r2SCAN+D3(BJ) predicts that P substituting for S in Janus SnSSe (space group P3m1) (1 in 9) has a ΔE_sub of 2.2 eV.